First-principles data

crystal	symmetry	method	result
LaRuAl$_4$Ge$_2$	P4/mmm, tetragonal	r²SCAN	(ρλ)_max (worst transport axis) 45.3 ×10⁻¹⁶ Ω m²
La$_8$O$_5$N$_3$	R-3m, rhombohedral	r²SCAN	unscreened Drude ħω_p 5.11 eV; minimum Drude plasma frequency over polarization directions 5.00 eV; lowest plasmon energy ħω_pl 2.34 eV; spectral width of the transmission window above the plasmon 0.58 eV; plasmonic figure of merit −ε′/ε″ at 633 nm 4.7; solar absorptance α$_s$ (opaque) 32 %
NbVP	Pnma, orthorhombic	r²SCAN	stiffness matrix element C$_{44}$ 153 GPa; stiffness matrix element C$_{55}$ 109 GPa; stiffness matrix element C$_{66}$ 149 GPa
Sc$_6$BiAs$_2$Se$_3$	C2/m, monoclinic	r²SCAN	L* 63; redness (a*) -1; yellowness (b*) -3; C*$_{ab}$ 3
Ti$_4$ZnC$_2$As	P-6m2, hexagonal	r²SCAN	ε$_2$^inter(0.5 eV) 91; ε$_2$^inter(0.75 eV) 47; ε$_2$^inter(1 eV) 31; ε$_2$^inter(1.25 eV) 18; ε$_2$^inter(1.5 eV) 17; ε$_2$^inter(2 eV) 15
La3Zn11	Immm	r²SCAN	cell volume per atom 19.3 Å³ per atom
Cs$_2$NbI$_4$Cl$_2$	I4/mmm, tetragonal	r²SCAN+rVV10 shifted to the HSE06 gap	ordinary refractive index at 589 nm 2.17; n$_c$(589 nm) 2.08
Tl$_6$PbBr$_8$	R-3, rhombohedral	r²SCAN shifted to the HSE06 gap+SOC	long-wavelength index of refraction 2.27; ε$_∞$ 5.15; refractive index at a wavelength of 589 nm 2.43; Δn(λ → ∞) 0.007; birefringence at 589 nm 0.016; Abbe number (ν$_d$) 9.6